First-principles data

r²SCAN gives cubic MgZrRhIr in No. 216 an elastic stiffness constant C11 of 275 GPa, an elastic stiffness constant C12 of 130 GPa and an elastic stiffness constant C44 of 89.6 GPa. r²SCAN gives cubic ZrNi4Cd in No. 216 a shortest Ni–Ni distance of 2.41 angstrom, a d_NN(Ni–Cd) of 2.83 angstrom and a d_NN(Zr–Ni) of 2.83 angstrom. r²SCAN+rVV10 gives CdZnSe2 in P-4m2 an incompressibility of 60 GPa. r²SCAN gives Sc6As2Te3Se in C2/m a dip position in the reflection spectrum of 460 nm and a reflectivity at the bottom of the spectral dip of 28 %. r²SCAN+rVV10 gives monoclinic ThI3Cl in No. 12 an average Bader charge of Th of 2.33 e, an average Bader charge of I of -0.55 e and an average Bader charge of Cl of -0.69 e. r²SCAN predicts that hexagonal Hf2Ni3Al in No. 194 has a ρ × λ (worst axis) of 13.9 ×10⁻¹⁶ Ω m². r²SCAN predicts that tetragonal YIr2Sn2 in No. 129 has a per-atom electron population of the occupied Y(4d) states of 1.9, a barycentre of the filled part of the Y 4d band referenced to the Fermi energy of -2.46 eV, a per-atom electron population of the occupied Ir(5d) states of 8.2, a barycentre of the filled part of the Ir 5d band referenced to the Fermi energy of -2.67 eV, a per-atom electron population of the occupied Sn(5s) states of 1.3 and a barycentre of the filled part of the Sn 5s band referenced to the Fermi energy of -8.32 eV. r²SCAN gives orthorhombic Zr3Pd4Ge4 in No. 71 a heat of formation of -0.80 eV atom⁻¹.